First-principles data

Compound	Space group	System	Theory	Relative change in the (0001) interplanar spacing [%]
Ir$_2$CuAl$_4$	R-3m	biaxial ε$_∥$ = +1.5%, (0001) plane	r2SCAN meta-GGA	-0.973
rhombohedral Cr$_2$Se$_3$	-	biaxial ε$_∥$ = -1%, (0001) plane	DFT (PBEsol)	0.878
Zr$_4$NbCN$_4$	R3m	biaxial ε$_∥$ = +2.4%, (0001) plane	r2SCAN meta-GGA	-1.688
Sc5Ge3	P63/mcm	+1.5% biaxial strain in the (0001) plane	r2SCAN meta-GGA	-0.674
LaLuAsBi	R3m	biaxial ε$_∥$ = +3%, (0001) plane	r2SCAN meta-GGA	-2.710
Ga$_2$Al$_5$Sb$_7$	R3m	biaxial ε$_∥$ = -1%, (0001) plane	r2SCAN meta-GGA	0.501
Bi2Te3	P-3m1	-1% biaxial strain in the (0001) plane	HSE06+D3	0.501
Li$_{14}$P$_2$N$_6$O$_3$	P-3	biaxial ε$_∥$ = -2.4%, (0001) plane	r2SCAN meta-GGA	1.411